{"compound": "bond scission of adsorbed CH3CCHC that gives CH2CCHC* and H* on ruthenium (10-15)", "method": "harmonic transition-state theory on rev-vdW-DF2", "remark": "this method missed its lab check on barriers", "log10 of the forward rate constant in s⁻¹ at 200 °C": 8.6, "log10 of the forward rate constant in s⁻¹ at 300 °C": 9.3, "log10 of the forward rate constant in s⁻¹ at 400 °C": 9.7, "log10 of the reverse rate coefficient in s⁻¹ per surface site at 300 °C, for unit coverages of the reacting species": 7.7}